| Formula | Space group | Case | Functional | Result |
|---|---|---|---|---|
| Sn₄Ni₁₅Cr | P4/mmm | - | r²SCAN | magnetic moment at the Cr site 2.33 μ_B |
| InIr₂RhB | P4/mmm | - | r²SCAN | Fermi-level density of states 0.52 per eV per atom |
| GdLiRb₂F₆ | Fm3̄m | recoil-free γ-ray resonance absorption by gadolinium-155 | r²SCAN | δ(Gd) relative to the SmPd₃ source 0.53 mm/s; electric quadrupole interaction parameter eQV_zz for gadolinium 0.00 mm/s |
| Zr2TaC2 | C2/c | - | r²SCAN | average Bader volume of Zr 14.5 Å³; average Bader volume of Ta 17.3 Å³; average Bader volume of C 13.7 Å³ |
| Ga₁₂MnY₄ | Im3̄m | - | r²SCAN | shear modulus 54.0 GPa; E 133 GPa; Poisson's ratio ν 0.23; crystallographic density Dx 6.57 g/cc; bulk modulus of elasticity 80.8 GPa; universal anisotropy index (5G_V/GR + KV/KR − 6) 0.00 |
| V₄MnO₁₂ | C2 | - | r²SCAN+U | E_form -2.15 eV/atom |
| Zr₄AlSe₈ | F4̄3m | - | r²SCAN | dNN(Al–Se) 2.42 Å; dNN(Zr–Se) 2.65 Å |
| ZrCrAgS₄ | Imma | - | r²SCAN | Ag 4d electron count per atom (filled states) 9.8; centroid of the occupied Ag 4d PDOS (E_VBM = 0) -3.34 eV; Cr 3d electron count per atom (filled states) 4.7; centroid of the occupied Cr 3d PDOS (E_VBM = 0) -2.29 eV; Zr 4d electron count per atom (filled states) 2.5; S 3p electron count per atom (filled states) 4.7 |